Tungsten at the vanadium position in CoVTe₄ (#187) (1-in-4 replacement) was studied in DFT (LDA) (remark: doubtful: it includes the strain energy of another functional's geometry), where its ΔE_sub equals 0.98 eV. Within MACE-MPA-0 (machine-learned potential), the (001) surface of η-AuSn4 (Ccce) (6.5 Å film) is found to have an E_surf of 0.37 J/m².